SCAN predicts that Rb2SiH5F (I4mm) has an effective mass of electrons of 0.57 m_0.
MVS predicts that Hf4ZrS6Se4 (No. 156) (at 0.5 GPa) has an effective mass of electrons of 0.66 m_0.